Computed values

ordered Hg<sub>0.8</sub>Zn<sub>0.2</sub>S [#160] was studied in BLYP, where its cell volume per atom equals 27.4 Å³/atom.